Compound & Space group & Case & Functional & Remark & Result \\
\hline
the reaction NH3* + F* → NH2* + HF* on Al-terminated RuAl(100) & - & - & harmonic transition-state theory on RPBE//rev-vdW-DF2 & - & log10(k_rev/s⁻¹) at 300 °C, per site at unit coverages 10.6 \\
ScAl7N8 & Cm & As on N's site, an ordered alloy, on the 2a site with 4 Al neighbours at a mean 1.94 Å, in the growth that favours it most, with chemical potentials relative to the elements of 0 eV for As and -1.17 eV for N & r2SCAN with HSE06 band edges & an unsure finite-size correction; the host itself is unstable; the chemical potentials are unsure; not checked against measurements & defect formation energy of the +6 charge state for EF at the valence band edge -1.35 eV \\
(Ca, Si)-codoped w-AlN with Ca on 8.33% and Si on 8.33% of cation sites & - & (0001) film, +1% biaxial strain, one Al40Ca4Si4N48 SQS & r2SCAN+rVV10 & - & average Bader charge of Al 2.49 e; average Bader charge of Ca 1.42 e; average Bader charge of Si 3.12 e; average Bader charge of N -2.46 e \\
the aqueous cleavage of the Si-O bond of Si(OSi(OH)3)2(OH)-OSi(OH)3 (a cluster model of SiO2) by HF & - & 3 further explicit waters, etchant at 1 mol/L, associative path & ωB97M-V/C-PCM//B3LYP-D4 & this method missed its lab check & Gibbs free energy of association of the separated reactants into the reactant complex at 25 °C 17.2 kJ mol⁻¹; ΔG‡(TS1) vs. separated reactants (Si–F formation + H transfer, 25 °C) 67.3 kJ mol⁻¹; relative Gibbs energy of the intermediate adduct (25 °C, separated reactants taken as zero) 62.4 kJ mol⁻¹; relative Gibbs energy of the post-reaction complex (25 °C, separated reactants as zero) 10.9 kJ mol⁻¹ \\
α-TeO2 & P41212 & P on Te's site & DD-RSH-CAM & a charge may not be stable; the host's gap may be too wide; this method missed its lab check & trap level Et − Ev (+1/0) 2.67 eV; trap depth Ec − Et (+1/0) 2.26 eV; trap level Et − Ev (0/−1) 2.71 eV; trap depth Ec − Et (0/−1) 2.22 eV \\
SiO2 on (111) silicon & - & O atom (bonded to 2 Si at 1.62 to 1.63 Å with an angle of 120°; 2.7 Å from the defect's centre; 5.8 Å into the amorphous SiO2 from the interface) at an O vacancy (charge 0; 5.1 Å into the amorphous SiO2 from the interface) in a stack & r2SCAN ΔSCF on HSE06 geometries & atoms' shifts narrowly missed their lab check; one small model of the interface & ΔEB(O 1s) referenced to the average line position inside the a-SiO2 layer without the defect -0.12 eV \\
shorted thin-film capacitor of wurtzite-structured AlN(0001) with N-terminated HfN(111) as top and bottom electrodes & - & MFM stack with abrupt interfaces, single-domain FE of 8 cation layers, rock-salt-phase HfN strained to the FE lattice & PBEsol with a finer k-mesh on r2SCAN+rVV10 geometries & the same calculation in r2SCAN+rVV10 missed its lab check; includes any change in the interface's bonding & change in electron Schottky barrier height on polarization reversal (P away from minus toward the electrode) -1.61 eV \\
V_O in amorphous In-Ga-O (In:Ga = 2:1 at. ratio) & - & averaged over sites, Fermi level at EC, chemical potential from ½O2 & DFT-r2SCAN & a learned potential made the glass; not checked against measurements & energy required to form the defect in charge state +2 2.42 eV \\